Simulation summary

DFT-HSE06 predicts that interstitial Cu (Cu_i) diffusion in zinc(II) oxide (singly positive) has a migration barrier (within the (0 0 1) plane) of 0.34 eV. DFT-HSE06 predicts that a Mg_i center in MgGa4O7 (magnesium gallium oxide) in C2/c (remark: further charges may be stable) has a transition level above valence band (+2/+1) of 4.35 eV, a transition level below conduction band (+2/+1) of 0.15 eV, a transition level above valence band (+1/0) of 4.47 eV and a transition level below conduction band (+1/0) of 0.04 eV. r²SCAN+rVV10 predicts that Mn2IrS6 in P-1 has an exfoliation energy of 19.9 meV/Å², an exfoliation energy of 64 meV/atom, an exfoliation energy from a better stacking of 20.2 meV/Å² and a layer ionisation energy of 5.82 eV. DFT-HSE06 gives the V_Ga–Be_Ga center in gallium antimonide (remark: at or just beyond a band edge in HSE06) a transition level above valence band (-3/-4) of 0.76 eV and a transition level below conduction band (-3/-4) of 0.00 eV. DFT-HSE06 predicts that Sb2AsS2(20-1) surface in C2/m (outermost layer Sb, subsurface SbAsS, from the bulk band edges) has an ionization energy of 4.46 eV. DFT-HSE06 gives calcite-type gallium borate(10-11) surface (outermost layer half a plane of BO, subsurface O, from the bulk band edges) an ionization energy of 9.13 eV. DFT-HSE06 gives the (01-1) surface of Nd(NH2SO3)3·2H2O in P-1 (ending in O (out of HO) over H, H (out of HO) and HSO, from the bulk band edges) (remark: 4f levels left out) an electron affinity of 1.50 eV. DFT-r2SCAN gives a (010) slab of Ho2ReB6 (holmium rhenium boride) in Pbam (outermost layer B, subsurface HoB and, on the other side, outermost layer B, subsurface B) a mean surface energy of 2.66 J/m² and a mean tensile surface stress averaged over directions of 0.9 N/m. DD-RSH-CAM predicts that a V_P center in ZnSr2SbP in P2_1/m (remark: further charges may be stable) has a transition level above valence band (+1/0) of 1.10 eV and a transition level below conduction band (+1/0) of 0.03 eV. DFT-r2SCAN gives the Cu_i–B_Si center in alpha-quartz silicon dioxide a transition level above valence band (+1/0) of 1.88 eV. DFT-r2SCAN gives the (001) surface of Ca3Au3In in Pnma (ending in half a plane of Ca over Au) a tensile surface stress averaged over directions of 0.4 N/m. DFT-HSE06 predicts that a V_I center in scandium triiodide in R-3 has a transition level above valence band (+1/0) of 2.49 eV, a transition level below conduction band (+1/0) of 0.56 eV, a transition level above valence band (0/-1) of 2.67 eV and a transition level below conduction band (0/-1) of 0.38 eV. DFT-r2SCAN gives the O_i–V_Ge center in zinc blende Si0.5Ge0.5 in F-43m (an ordered alloy) (remark: v_Ge–O_i(-2) can rearrange into a lower defect; the host may rearrange around v_Ge–O_i(-2); v_Ge–O_i can rearrange into a lower defect; v_Ge(-2) can rearrange into a lower defect) a binding energy (positive if they attract) (v_Ge(-2) + O_i(0) → v_Ge–O_i(-2)) of 2.41 eV. DFT-r2SCAN predicts that cubic barium fluoride(111) surface in Fm-3m (outermost layer F, subsurface Ba, from the bulk band edges) has an electron affinity of 0.49 eV. r²SCAN+rVV10 predicts that the (10-10) surface of Hg2SeS in P3m1 (ending in HgSe over HgS and, on the other side, ending in HgS over HgSe) has a mean surface energy of 0.29 J/m² and a mean tensile surface stress averaged over directions of 0.1 N/m. DFT-r2SCAN predicts that a dilute Mn dopant in L21 SnCuRh2 (remark: it replaces Cu; with a chemical potential of -0.35 eV for the replaced atom) has a heat of solution from its element of -1.33 eV. DFT-r2SCAN gives a (100) slab of RbNaO (rubidium sodium oxide) in P4/nmm (outermost layer half a plane of RbNaO, subsurface RbNaO) a filled surface states above valence top of 0.14 eV, an empty surface states below conduction bottom of 1.66 eV and a tensile surface stress averaged over directions of 0.7 N/m. DFT-HSE06 gives silver fluoroborate(001) surface in Pnma (outermost layer F, subsurface F and Ag, from the bulk band edges) an ionization energy of 8.93 eV. DFT-HSE06 predicts that ordered Ba0.5Sr0.5As(11-20) surface in P-62m (outermost layer 2 Ba, subsurface Ba, from the bulk band edges) has an electron affinity of 1.02 eV. DFT-HSE06 predicts that the (110) surface of NaYO2 in C2/c (ending in Na over O, from the bulk band edges) has an ionization energy of 5.41 eV. DFT-r2SCAN predicts that C on N's site next to Zn on Ga's site in wurtzite GaN in P63mc has a binding energy (positive if they attract) (C_N(0) + Zn_Ga(-1) → C_N–Zn_Ga(-1)) of 0.40 eV and a binding energy (positive if they attract) (C_N(-1) + Zn_Ga(-1) → C_N–Zn_Ga(-2)) of -0.83 eV. HSE06 on a learned potential's paths predicts that Sr migration by the vacancy mechanism in Sr5(PO4)3F in P63/m (charge: 2, path: the easiest) has a migration barrier of 1.70 eV. DFT-r2SCAN predicts that a (101) slab of SrMnRuAs2 (strontium manganese ruthenium arsenide) in I-4m2 (outermost layer As, subsurface Ru) has a work function of 4.34 eV. DFT-HSE06 gives a (201) slab of cesium tetrafluoroantimonate(III) in Pbam (outermost layer half a plane of F, subsurface F, from the bulk band edges) an ionization energy of 7.38 eV.